{"formula": "Si(001)–SiO₂ interface model 3", "case": "Si vacancy (charge 0; 8.8 Å into the Si from the interface; nearest its centre are Si at 2.0 Å, Si at 2.0 Å and Si at 2.0 Å) in a stack", "xc": "PBEsol on HSE06 geometries", "remark": "atoms' shifts narrowly missed their lab check; one small model of the interface", "defect-induced Si 2p core-level binding energy shift (initial-state approximation, mean of 2 atoms at 2.0 Å from the defect centre, lower-valued of 2 groups there) [eV]": 0.38, "mean initial-state Si 2p core-electron binding energy shift (ΔCEBE) induced by the defect on 2 atoms lying 2.0 Å from its centre, the higher in value of 2 classes at that radius [eV]": 0.55, "defect-induced Si 2p core-level binding energy shift (initial-state approximation, mean of 3 atoms at 3.5 Å from the defect centre, lower-valued of 2 groups there) [eV]": 0.24, "defect-induced chemical shift of the silicon 2p binding energy (initial state, one atom, higher-valued of 2 environments at 3.5 Å from the defect centre) [eV]": 0.29, "defect-induced Si 2p core-level binding energy shift (initial-state approximation, mean of 3 atoms at 3.8 Å from the defect centre, lower-valued of 2 groups there) [eV]": -0.14, "mean initial-state Si 2p core-electron binding energy shift (ΔCEBE) induced by the defect on 4 atoms lying 3.8 Å from its centre, the higher in value of 2 classes at that radius [eV]": -0.08}
{"formula": "nitrided SiO2 on 4H-SiC(11-20)", "case": "Si dangling bond (backed by two C and one N) (charge -1; 0.4 Å into the 4H-SiC from the interface; nearest its centre are Si at 0.0 Å, N at 1.9 Å and C at 2.0 Å) in a stack", "xc": "PBEsol on HSE06 geometries", "remark": "atoms' shifts narrowly missed their lab check; one small model of the interface", "initial-state Si 2p BE with the defect minus that without it, for one atom 0.0 Å from the defect center [eV]": -1.64, "initial-state N 1s BE with the defect minus that without it, for one atom 1.9 Å from the defect center [eV]": -0.98, "defect-induced ΔE_B(C 1s) (initial state, averaged over 2 atoms 2.0 Å from the defect center) [eV]": -0.83, "initial-state Si 2p BE with the defect minus that without it, for one atom 2.9 Å from the defect center [eV]": -0.65, "initial-state Si 2p BE with the defect minus that without it, for one atom 3.1 Å from the defect center [eV]": -0.58, "defect-induced Si 2p core-level binding energy shift (initial-state approximation, single atom at 3.2 Å from the defect centre, 3rd highest in value of 3 groups there) [eV]": -0.66}
{"formula": "HfO2/SiO2 on Si(001) (model 2)", "case": "Si dangling bond (backed by three Si) (charge -1; 0.3 Å into the Si from the Si/SiO2 interface at the channel's lower face; nearest its centre are Si at 0.0 Å, Si at 2.4 Å and Si at 2.4 Å) in a stack", "xc": "PBEsol on HSE06 geometries", "remark": "atoms' shifts narrowly missed their lab check; one small model of the interface", "initial-state Si 2p BE with the defect minus that without it, for one atom 4.2 Å from the defect center [eV]": -0.29}
{"formula": "SiO₂-capped Si₀.₅Ge₀.₅(001) pseudomorphically strained to silicon", "case": "interstitial H (charge +1; 4.8 Å into the amorphous SiO2 from the interface; nearest its centre are H at 0.0 Å, O at 1.0 Å and O at 1.4 Å) in a stack", "xc": "PBEsol on HSE06 geometries", "remark": "atoms' shifts narrowly missed their lab check; one small model of the interface; the alloy is an ordered stand-in", "initial-state Si 2p BE with the defect minus that without it, for one atom 2.5 Å from the defect center [eV]": 1.11, "initial-state O 1s BE with the defect minus that without it, for one atom 2.7 Å from the defect center [eV]": 1.09, "initial-state O 1s BE with the defect minus that without it, for one atom 2.8 Å from the defect center [eV]": 0.95, "initial-state O 1s BE with the defect minus that without it, for one atom 3.0 Å from the defect center [eV]": 0.80, "initial-state Si 2p BE with the defect minus that without it, for one atom 3.1 Å from the defect center [eV]": 0.84, "initial-state O 1s BE with the defect minus that without it, for one atom 3.2 Å from the defect center [eV]": 1.02}
{"formula": "SiO₂-capped Si₀.₇₅Ge₀.₂₅(110) pseudomorphically strained to silicon", "case": "Si dangling bond (backed by two Si and one Ge) (charge 0; spin moment 1 μB; 0.9 Å into the Si0.75Ge0.25 from the interface; nearest its centre are Si at 0.0 Å, Si at 2.3 Å and Si at 2.3 Å) in a stack", "xc": "PBEsol on HSE06 geometries", "remark": "atoms' shifts narrowly missed their lab check; one small model of the interface", "initial-state Si 2p BE with the defect minus that without it, for one atom 0.0 Å from the defect center [eV]": 0.23, "defect-induced ΔE_B(Si 2p) (initial state, averaged over 2 atoms 2.3 Å from the defect center) [eV]": 0.03, "initial-state Ge 2p BE with the defect minus that without it, for one atom 2.3 Å from the defect center [eV]": 0.02, "defect-induced ΔE_B(O 1s) (initial state, averaged over 2 atoms 3.2 Å from the defect center) [eV]": -0.01, "initial-state O 1s BE with the defect minus that without it, for one atom 3.3 Å from the defect center [eV]": 0.01, "initial-state O 1s BE with the defect minus that without it, for one atom 3.4 Å from the defect center [eV]": 0.02}